Computed values

intermetallic PdPtNi6 (space group P-6m2, No. 187) (in the ferromagnetic phase) was studied in r2SCAN-L, where its formation energy equals 0.01 eV/atom.
intermetallic Au2Cu3NiGa2 (space group Amm2, No. 38) was studied in r2SCAN+rVV10, where its density of states within about 0.2 eV of the Fermi level equals 0.338 states/eV per atom.
TiHfN2O (space group I4mm, No. 107) was studied in r2SCAN meta-GGA (remark: doubtful), where its mean electron effective mass equals 0.37 m_e.
Within HSE06 hybrid DFT, cadmium magnesium selenide (Cd2Mg3Se5) (space group I-4m2, No. 119) is found to have a calculated band gap of 2.49 eV.
Al3In4P2As5 (space group R3m, No. 160) was studied in r2SCAN meta-GGA, where its mean electron effective mass equals 0.08 m_e.
intermetallic Cu2AgIn4 (space group R-3m, No. 166) was studied in HISS, where its density of states within about 0.2 eV of the Fermi level equals 0.314 states/eV per atom.
intermetallic CuAg5 (space group Cmmm, No. 65) (under biaxial strain of +1.5% in the (001) plane) was studied in DFT-LDA (remark: doubtful: the k-mesh, or the interpolation on it, may be too coarse), where its density of states within about 0.2 eV of the Fermi level equals 0.279 states/eV per atom.
intermetallic Sr2IrRhZn4 (space group Amm2, No. 38) (under +3.38% shear between [001] and [100]) was studied in HSE06 hybrid DFT, where its density of states within about 0.2 eV of the Fermi level equals 0.428 states/eV per atom, its energy relative to the unstrained cell equals 1.149 meV/atom and its shear stress equals 0.503 GPa.
Sb3S4 (space group R-3m, No. 166) was studied in HSE06+D3(BJ) (remark: doubtful: it includes the strain energy of another functional's geometry), where its formation energy equals -0.18 eV/atom.
Within SCAN+rVV10, Ag5Al4 (space group P63/mcm) (remark: doubtful: it includes the strain energy of another functional's geometry) is found to have an energy relative to the P-1 structure of 54.39 meV/atom.
Within r2SCAN meta-GGA, IrWO4 (space group I41md) (-0.8% uniaxial strain along [100]) is found to have a lattice constant c of 6.349 Å, a density of 10.94 g/cm³, a mean distance to the nearest neighbour of 1.959 Å, a shortest distance from Ir to its first shell of neighbours of 2.009 Å, a longest distance from Ir to its first shell of neighbours of 2.071 Å and a mean transverse strain of 0.163 %.
Within LDA+U, H4MnO2Cl2 (space group C2/m, No. 12) (uniaxial strain ε = -3% along [001]) (remark: not the ground state) is found to have a mean electron effective mass of 0.42 m_e.